Calculated properties

tetragonal NbMnPt<sub>4</sub>Al<sub>2</sub> (space group #123) (at the lattice parameters of CrMnPt<sub>4</sub>Al<sub>2</sub>) was studied in PBEsol+DMFT, where its maximum PM-phase persistent d-shell moment equals 3.561 Bohr magnetons and its largest instantaneous d-electron local moment equals 3.711 Bohr magnetons.

Within optPBE-vdW, monoclinic Pd<sub>8</sub>SbP<sub>2</sub> (space group #12) is found to have a density of states N(E) averaged over approximately E<sub>F</sub> ± 0.4 eV of 0.424 states/eV per atom.

Within SevenNet-0 (machine-learned potential), triclinic Sc<sub>2</sub>Mo<sub>2</sub>BC<sub>2</sub> (space group #1) is found to have a V/N of 14 Å3/atom.

orthorhombic HfTi<sub>2</sub>Ga<sub>4</sub> (space group #71) (under 4 GPa pressure) was studied in LDA, where its calculated band gap equals 0.0 eV.

Within r²SCAN, gamma''-NbNi3 (space group I4/mmm) (-0.75% biaxial strain in the (001) plane) is found to have a strain along the (001) plane normal of 0.787 %.

Within r2SCAN+rVV10, trigonal Sc<sub>3</sub>Ni<sub>2</sub>Cu (space group #164) is found to have a ΔE<sub>f</sub> of -0.4 eV/atom.

Within HSE06, cubic Hf<sub>2</sub>CrMn (space group #225) (uniaxial strain ∥ [111]: -3%) is found to have a density of states N(E) averaged over approximately E<sub>F</sub> ± 0.2 eV of 0.291 states/eV per atom, a spin polarization P close to the Fermi level of -66.16 % and a maximum spin magnetic moment on a single atom of 3.168 Bohr magnetons.

Within PBEsol+D3, matlockite-type BaFI (remark: without LO-TO splitting) is found to have a highest optical phonon frequency at Γ of 253 cm-1.

KUCuS3 (space group Cmcm) (+0.5% uniaxial strain along [001]) was studied in PBEsol, where its density of states N(E) averaged over approximately E<sub>F</sub> ± 0.4 eV equals 0.955 states/eV per atom, its spin polarization P close to the Fermi level equals 97.17 %, its maximum spin magnetic moment on a single atom equals 1.777 Bohr magnetons, its strain energy equals 0.195 meV/atom and its uniaxial stress (tension positive) equals 0.551 GPa.

Within LDA, hcp nickel (space group #194) is found to have a density of states N(E) averaged over approximately E<sub>F</sub> ± 0.2 eV of 1.933 states/eV per atom, a mean carrier speed at the Fermi energy of 2.012 10⁵ m/s, a spin polarization P close to the Fermi level of -82.18 % and a maximum spin magnetic moment on a single atom of 0.615 Bohr magnetons. Measurements on Ni (fcc, Fm-3m) find an ordered moment of 0.6 μB (for Ni, 0 K, neutron diffraction).

tetragonal LiNi<sub>2</sub>Al (space group #123) (at the lattice parameters of MgNi<sub>2</sub>Al) was studied in HSE06, where its calculated band gap equals 0.0 eV.

Zn3Al2S5Se (space group R3) was studied in r²SCAN, where its ΔE<sub>f</sub> equals -1.1 eV/atom.